DFT results

When the yttrium aluminum nitride YAlN₂ (space group I4₁/amd) is calculated with GGA-PBEsol, the lowest zone-center optical phonon frequency (negative if imaginary) is -288.6 1/cm.